Computed values

formula; symmetry; theory; result
AuFr2O2; I4/mmm; r2SCAN+rVV10; "first-neighbor distance r(Au–O) 1.92 Å; first-neighbor distance r(Fr–O) 3.05 Å"
AuAg3Ba4; Pmm2; r2SCAN; "smallest silver–silver separation d_min 2.97 Å; first-neighbor distance r(Ag–Au) 3.04 Å; first-neighbor distance r(Ba–Ag) 3.44 Å; first-neighbor distance r(Ba–Au) 3.44 Å"
RbIF4; C2/c; r2SCAN; "first-neighbor distance r(I–F) 2.03 Å; first-neighbor distance r(Rb–F) 2.90 Å"
MnSrF4; I41/a; r2SCAN+U; "first-neighbor distance r(Mn–F) 2.04 Å; first-neighbor distance r(Sr–F) 2.47 Å"
ordered Zn2Ga0.5Al0.5; Pmmm; r2SCAN; "first-neighbor distance r(Zn–Al) 2.69 Å; smallest zinc–zinc separation d_min 2.69 Å; first-neighbor distance r(Zn–Ga) 2.71 Å"
ordered LaSb0.5P0.5; P4/mmm; r2SCAN+rVV10; "first-neighbor distance r(La–P) 3.15 Å; first-neighbor distance r(La–Sb) 3.15 Å"
Zn8HfSc2; C2/m; r2SCAN; "smallest zinc–zinc separation d_min 2.28 Å; first-neighbor distance r(Hf–Zn) 2.78 Å; first-neighbor distance r(Sc–Zn) 2.78 Å"
VZrKF7; Pnna; r2SCAN+U; "first-neighbor distance r(Zr–F) 2.00 Å; first-neighbor distance r(V–F) 2.08 Å; first-neighbor distance r(K–F) 2.69 Å"
Co5Ca2Si4; Fmmm; r2SCAN; "first-neighbor distance r(Co–Si) 2.19 Å; first-neighbor distance r(Ca–Si) 3.08 Å"
AlGaHf4C2; P-6m2; r2SCAN; "first-neighbor distance r(Hf–C) 2.26 Å; first-neighbor distance r(Hf–Ga) 2.93 Å; first-neighbor distance r(Hf–Al) 3.00 Å"
Y2LaLi3Se6; C2/m; r2SCAN; "first-neighbor distance r(Li–Se) 2.76 Å; first-neighbor distance r(Y–Se) 2.87 Å; first-neighbor distance r(La–Se) 2.98 Å"
Sn2GaPd9; P4/mmm; r2SCAN; "first-neighbor distance r(Pd–Ga) 2.74 Å; smallest palladium–palladium separation d_min 2.74 Å; first-neighbor distance r(Pd–Sn) 2.81 Å"
Bi4AlBa4; P42/nmc; r2SCAN+rVV10; "first-neighbor distance r(Al–Bi) 2.79 Å; first-neighbor distance r(Ba–Al) 3.46 Å"
Y3Ni4Ga2; C2/m; r2SCAN; "first-neighbor distance r(Ni–Ga) 2.40 Å; first-neighbor distance r(Y–Ni) 2.75 Å"
LaMgSn; P63/mmc; r2SCAN; "first-neighbor distance r(Mg–Sn) 2.84 Å; first-neighbor distance r(La–Mg) 3.31 Å; first-neighbor distance r(La–Sn) 3.40 Å"
C9H10O4; P21; r2SCAN+rVV10; "first-neighbor distance r(H–O) 0.99 Å; first-neighbor distance r(C–H) 1.08 Å; first-neighbor distance r(C–O) 1.22 Å"
InMg2Y; F-43m; r2SCAN; "first-neighbor distance r(Mg–In) 3.15 Å; smallest magnesium–magnesium separation d_min 3.15 Å; first-neighbor distance r(Y–Mg) 3.15 Å"
Sr2Ga3Al4Sn; P-4m2; r2SCAN; "first-neighbor distance r(Ga–Al) 2.53 Å; first-neighbor distance r(Al–Sn) 2.73 Å; first-neighbor distance r(Sr–Al) 3.46 Å"
GaCuCa2; P21/m; r2SCAN; "first-neighbor distance r(Cu–Ga) 2.43 Å; first-neighbor distance r(Ca–Cu) 3.03 Å"
SnZnNd; P63/mmc; r2SCAN; "first-neighbor distance r(Zn–Sn) 2.70 Å; first-neighbor distance r(Nd–Zn) 3.04 Å; first-neighbor distance r(Nd–Sn) 3.26 Å"
InPt7Si2; I4/mmm; r2SCAN; "first-neighbor distance r(Pt–Si) 2.42 Å; first-neighbor distance r(Pt–In) 2.82 Å"
Ga2Sr3Ge4; C2/m; r2SCAN; "first-neighbor distance r(Ga–Ge) 2.51 Å; first-neighbor distance r(Sr–Ga) 3.20 Å; first-neighbor distance r(Sr–Ge) 3.20 Å"
CmVO4; I41/amd; r2SCAN; "first-neighbor distance r(V–O) 1.71 Å; Cm–O nearest-neighbor distance 2.39 Å"
Ga4CoSm; Cmcm; r2SCAN; "first-neighbor distance r(Co–Ga) 2.30 Å; smallest gallium–gallium separation d_min 2.54 Å; first-neighbor distance r(Sm–Ga) 3.01 Å"